Task: estimate the r2SCAN result for a (110)-cut slab of BeGeN$_2$ (about 7 Å thick (on the ordered crystal's own axes), with Ca for the outermost Be).
Answer: E$_{vac}$ − E$_{CBM}$ 1.6 eV

Task: estimate the LDA result for the (110) surface of ZnAg$_2$F$_5$ [Cmcm, no. 63] (8.0 Å film).
Answer: specific surface energy 0.4 J m⁻²